## AgGaP₂S₆ (#5), two-dimensional crystal, 1 layer
rVV10 results
VBM depth below vacuum: 6.0 eV

## Cd₃ZnS₃Se(010) surface (#8), 8.1 Å film
HISS results
VBM depth below vacuum: 7.0 eV

## CaPdNiAl5 (Imm2)
HSE03 results
density of states N(E) averaged over approximately EF ± 0.4 eV: 0.295 states/eV per atom

## TiPo (P63/mmc), (10-10) surface, 12.9 Å film
rev-vdW-DF2 results
remark: doubtful: it includes the strain energy of another functional's geometry
surface energy γ: 0.4 J m-2

## Ru₂CoAl₂ (#139)
DFT (PBEsol) results
formation energy from the elements: -0.2 eV atom⁻¹

## IrNi₄, slab cut parallel to the (100) plane, about 8 Å thick ({310} on the underlying cubic axes), with Cu for the outermost Ni
DFT (PBEsol) results
magnetic moment: 0.5 Bohr magnetons per atom

## SrAuBi (#194), neutral vacancy on the Au sublattice, 24-atom cell, from the pure elements
PBEsol+D3 results
remark: doubtful: it includes the strain energy of another functional's geometry
formation energy E_f: 0.8 eV

## WMoGeSi₃(010) surface (#63), 4.0 Å film
GAM results
remark: doubtful: it includes the strain energy of another functional's geometry
surface energy γ: 2.9 J m-2